Computed values

When the gas-phase dissociation SiCl2(thf) → SiCl(thf) + Cl (thf: tetrahydrofuran) is calculated with ωB97M-V//ωB97X-D3(BJ) (remark: not checked against measurements), the bond dissociation energy (BDE) at 0 K is 4.56 eV.

When a freestanding HfO$_{2}$ membrane with (001) faces and 6 cation layers, derived from the monoclinic P21/c polymorph (double-sided H$_{2}$O adsorption, 4 per side per 26 Å² cell) is calculated with LDA on r2SCAN+rVV10 geometries (remark: not checked against measurements; some molecules are loosely bound and turn easily; sensitive to the arrangement of H), the abs. face-to-face vacuum-level offset is 0.01 eV.

We ran transition-state theory on RPBE with r2SCAN+rVV10's prefactor on a single Ru adatom on Mo(110) with Al in a quarter of its top layer (remark: not checked against measurements; the added element's arrangement is assumed) and found that its hopping rate per path in the easiest direction at 25 °C is 0.0018 s⁻¹, its hopping rate per path in the easiest direction at 100 °C is 1.8 s⁻¹, its hopping rate per path in the easiest direction at 250 °C is 4900 s⁻¹ and its hopping rate per path in the easiest direction at 400 °C is 390000 s⁻¹.

When the reaction SiH2(g) → SiH2* (addition to dangling bonds; the Si atom bridges the two sites) at two neighbouring rebonded atoms at a step's foot (bare Si and bare Si) on clean, stepped (001) surface of silicon (2×1, SB steps, rebonded edge) (4.73 nm² simulation cell) is calculated with rev-vdW-DF2//r2SCAN+rVV10 (remark: not checked against measurements; a structure isn't fully relaxed; its electronic state is in doubt; the steps were kept buckled, though a level form with spins is lower in some methods), the reaction energy relative to the separated reactants is -3.58 eV.

When a defect pair of B substituting for Si and C substituting for N in beta-Si$_{3}$N$_{4}$ (charge -1, spin 1/2, on the N site with 3 Si at a mean 1.73 Å, about Cs symmetry, nucleus: C with 1 B at 1.64 Å and 2 Si at 1.82 Å, part of the defect and with the most spin) is calculated with r2SCAN on HSE06 geometries, the Voronoi spin population of the atom is 0.738 electrons.

We ran RPBE + Boltzmann transport on beta-ZrSi (space group Cmcm) (remark: the same calculation in r2SCAN missed its lab check) and found that its electron-phonon resistivity at 295 K along [100] is 15.2 μΩ cm, its electron-phonon resistivity at 295 K along [010] is 14.7 μΩ cm, its ρ$_{c}$(295 K), phonon-limited is 11.5 μΩ cm and its average electrical resistivity over crystal directions at 295 K, phonon scattering only is 13.6 μΩ cm.

When C substituting for N in Si$_{2}$N$_{2}$O (space group Cmc2$_{1}$, orthorhombic) (most stable geometry for each charge state) is calculated with DD-r2SCAN (remark: not checked against measurements), the lowest principal value of the force dipole tensor at defect charge q = +1, Fermi level at the top of the valence band (positive when it dilates the crystal) is -0.9 eV, the median eigenvalue of P$_{ij}$ for q = +1 and E$_{F}$ = E$_{v}$ (positive = lattice expansion) is 1.4 eV and the largest principal elastic dipole component, q = +1, Fermi level referenced to and set at the VBM (positive sign for lattice dilation) is 5.6 eV.

When the gas-phase dissociation ZnMe(OiPr)⁻ → ZnMe⁻ + OiPr is calculated with ωB97M-V//ωB97X-D3(BJ) (remark: not checked against measurements; the ion is at best metastable), the reaction energy for dissociation at 0 K is 2.78 eV.

We ran HSE06 on Pb$_{2}$Rh$_{3}$S$_{2}$ (space group R$\bar{3}$m, rhombohedral) (geometry optimized at the r²SCAN level) and found that its ballistic conductance per unit area across the (0001) plane is 0.261 ×10¹⁵ S/m², its ballistic conductance per unit area across the (10$\bar{1}$0) plane is 0.315 ×10¹⁵ S/m², its ballistic conductance per unit area across the (11$\bar{2}$0) plane is 0.318 ×10¹⁵ S/m² and its ballistic conductance per unit area across the (10$\bar{1}$1) plane is 0.318 ×10¹⁵ S/m².

When vacancy-compensated Y-doped Pca2₁ Hf$_{0.5}$Zr$_{0.5}$O$_{2}$, Y on 12.5% of cation sites and vacancies on 3.12% of O sites ((111) film, 0% epitaxial strain, one Hf$_{14}$Zr$_{14}$Y$_{4}$O$_{62}$ SQS supercell) is calculated with r2SCAN+rVV10 (remark: not checked against measurements), the orientationally averaged static dielectric constant, clamped cell is 24.3, the film k value (static, out-of-plane, fixed strain) is 23.9, the ε$_{∞}$ (mean) is 4.73, the ε$_{a}$ at fixed strain (static, long axis) is 20.5, the b-axis static k value at fixed strain is 24.3 and the static k value along the polar c axis at fixed strain is 28.2.

We ran PBEsol + Kubo-Greenwood on randomly placed Ti atoms on Si sites in TiSi (space group Pnma) (6.2 per 100 lattice sites, or 12% of the Si sites, atoms at rest, averaged over directions) (remark: not checked against measurements; may be somewhat high, as the method gives the perfect crystal a resistivity too; the host has few or slow carriers, so it may be off severalfold; run without spin, though such a defect may be magnetic) and found that its ρ$_{0}$ is 169 μΩ cm and its residual resistivity per unit defect concentration is 27 μΩ cm per % of sites.

We ran rev-vdW-DF2//r2SCAN+rVV10 on the reaction [CH3O3S]* + MoO2Cl2 → Cl* + [CH3O3S]MoO2Cl at a full inhibitor layer of methanesulfonic acid (bound by MeSO3H + OH* → CH3SO3* + H2O; 3.6 per nm²) on amorphous Al$_{2}$O$_{3}$ with 7.2 OH/nm² (1.11 nm² periodic slab model) (remark: not checked against measurements; from a constrained structure, not a true saddle; one patch of a glass that a learned potential made; the slab has a lower form; the true top may be higher) and found that its E$_{TS}$ − E(separated reactants) is 0.19 eV and its E$_{a}$ from the adsorbed state is 0.88 eV.

When the reaction C2H6* → C2H5* + H* on N/Ti-terminated TiN(100) is calculated with RPBE//rev-vdW-DF2, the apparent activation energy relative to the gas-phase reactant is 1.89 eV.

We ran PBE0-D3(BJ)/SMD//B3LYP-D4 on the reaction of H$_{2}$SO$_{4}$ with Ge(OH)$_{3}$–OSiH$_{3}$ (model compound for oxidized SiGe) that cleaves the Ge–O linkage in aqueous solution (associative route in 1 M pre-associated etchant with 3 extra explicit solvent waters) (remark: this method missed its lab check) and found that its reactant-complex free energy at 25 °C, referenced to the free reactants is 10.7 kJ mol⁻¹, its activation free energy ΔG‡ from the isolated reactants to TS1 at 25 °C (H transfer with formation of the Ge-O bond) is 27.2 kJ mol⁻¹, its ΔG of the first intermediate (adduct) vs. separated reactants at 25 °C is 24.3 kJ mol⁻¹, its ΔG‡(TS2, H transfer) measured from the separated reactants at 25 °C is 37.4 kJ mol⁻¹, its relative free energy at 25 °C of the adduct formed as the second intermediate, with the sum of the isolated reactants set to zero is 39.7 kJ mol⁻¹ and its relative Gibbs energy of the third transition state (hydrogen transfer, 25 °C, separated reactants = 0) is 39.3 kJ mol⁻¹.

We ran LDA on a bilayer of H-MoSTe (Te-Mo-S from the bottom) on WSe2 midway between AbA BcB and AbA CaC stacking (sites labeled bottom to top, uppercase for anions and lowercase for cations, strained to the same lattice parameter) (remark: not checked against measurements) and found that its ΔE relative to AbA BcB stacking is 13.45 meV per unit cell, its interlayer distance between facing atomic planes is 3.431 Å and its potential step ΔV (upper minus lower vacuum) is -1328.1 mV.

We ran LAK ΔSCF on r2SCAN geometries on a Ti atom (bonded to 1 H at 1.71 Å and 6 N at 2.11 to 2.17 Å; bonded to the added H; 2.1 Å into the electrode from the electrode's outer plane) at interstitial H (3.1 Å into the electrode from the electrode's outer plane) in a stack of monoclinic HfO2(010) between TiN(001) electrodes (remark: atoms' shifts narrowly missed their lab check; one small model of the interface; the stack has a lower, rebuilt form) and found that its E$_{B}$(Ti 2p3/2) relative to E$_{F}$, calibrated to one measured peak is 454.74 eV and its Ti 2p binding energy shift with respect to the average peak position within the electrode without the defect is -0.22 eV.

When the gas-phase dissociation YCl2(NEtMe)⁺ (rearranged) → YCl2 + NEtMe⁺ (rearranged) is calculated with ωB97M-V//ωB97X-D3(BJ) (remark: not checked against measurements), the reaction energy for dissociation at 0 K is 1.29 eV.

We ran ωB97M-V/SMD//B3LYP-D4 with no outer waters on the monoanion [Co(C$_{2}$O$_{4}$)(OH)(H$_{2}$O)$_{3}$]⁻ in water solution (octahedral, quartet, ligand bound by 2 carboxyl O; ligand, in any protonation state: oxalate) and found that its partial charge on Co from IAO population analysis is 1.39 e, its intrinsic atomic orbital charge on the oxalate ligand is -1.79 e, its q$_{IAO}$(OH ligand) is -0.80 e, its mean IAO charge of the aqua ligands is 0.07 e, its intrinsic atomic orbital (IAO) charge of the most positive hydrogen is 0.427 e and its electron spin population at the cobalt centre is 2.77.

We ran LDA on r2SCAN+rVV10 geometries on substitutional Al on the Hf site with a paired O vacancy at the 180° domain boundary on the (010) plane in polar Pca2₁ Hf$_{0.5}$Zr$_{0.5}$O$_{2}$ (wall retaining the tetragonal pattern and polar-layer alignment and moving with O kept inside its cation tetrahedron, layer-by-layer cation order along [001], q = +1, defect at reduced coordinates (0, 0, 0) and (0.25, -0.25, 0.25) of the nonpolar parent structure, 3-fold oxygen site, 53 Å² of wall per defect) (remark: not checked against measurements) and found that its pristine-wall migration barrier for the same area of wall is 0.080 eV.

When AlHf$_{3}$N (space group Cmcm, orthorhombic) (crystal structure from r2SCAN, cell edges a, c, b in order of increasing length) is calculated with r2SCAN with spin–orbit coupling, the ballistic conductance per unit area across the (001) plane is 0.385 ×10¹⁵ S/m², the ballistic conductance per unit area across the (100) plane is 0.727 ×10¹⁵ S/m², the ballistic conductance per unit area across the (010) plane is 0.207 ×10¹⁵ S/m², the ballistic conductance per unit area across the (110) plane is 0.700 ×10¹⁵ S/m², the ballistic conductance per unit area across the (101) plane is 0.692 ×10¹⁵ S/m² and the ballistic conductance per unit area across the (011) plane is 0.336 ×10¹⁵ S/m².

When a Zn atom (bonded to 4 O; 3.89 Å from the defect) at interstitial H (charge -1; as a hydroxyl; nearest metals Ga at 2.5 Å, Ga at 2.6 Å, Zn at 2.6 Å, Ga at 2.8 Å and Zn at 2.9 Å) in a-InGaZnO$_{4}$ cooled at a rate of 270 × 10¹² K/s is calculated with r2SCAN (remark: such values missed their lab check; a learned potential made the glass; it may ionize in a larger cell; metals trap two of the electrons, and in HSE06 such forms are almost never as stable as charge +1), the ⁶⁷Zn quadrupole coupling C_Q (eQV_zz/h) is 32.1 MHz and the asymmetry parameter of the nuclear quadrupole interaction is 0.59.

We ran harmonic transition-state theory on optB88-vdW//rev-vdW-DF2 on ring ligand loss from adsorbed Nb(cyclo[CCHCHCHCH]) to give Nb* and cyclo[CCHCHCHCH]* on the Si termination of NbSi$_{2}$(10$\bar{1}$2) (remark: the same calculation in rev-vdW-DF2 missed its lab check on barriers; the surface itself rearranges; a much lower path may exist; DFT didn't follow the whole path; the saddle is mainly another motion than the bond's breaking) and found that its decadic logarithm of the forward rate coefficient in s⁻¹ at 200 °C is -15.5, its decadic logarithm of the forward rate coefficient in s⁻¹ at 300 °C is -10.5, its decadic logarithm of the forward rate coefficient in s⁻¹ at 400 °C is -7.0 and its log10(k$_{rev}$/s⁻¹) at 300 °C, per site at unit coverages is 2.6.

When a free-standing 0.81 nm diameter [100] nanowire of RuSi (space group Pm-3m) (12 atoms per repeat, as Ru6Si6) is calculated with RPBE on rescaled r2SCAN geometries (remark: functionals differ widely on its moments; its moments gain little, and may vanish with more k-points), the max. site magnetic moment is 0.00 μB.

When an O atom (bonded to 3 Ga; 3.54 Å from the defect) at an O vacancy (charge 0; the missing O was bonded to 2 Ga and 2 Zn; nearest metals Ga at 1.5 Å, Ga at 1.7 Å, Zn at 2.5 Å, Zn at 2.6 Å and Ga at 3.3 Å) in amorphous Ga-Zn mixed oxide with a molar Ga-to-Zn ratio of 5:1 is calculated with r2SCAN (remark: not checked against measurements; a learned potential made the glass; with the core hole its sign may differ), the initial-state ΔBE(O 1s) vs. the O mean in the defect-free film is 0.07 eV and the O 1s binding energy shift in the initial-state approximation, relative to the same atom without the defect is -0.05 eV.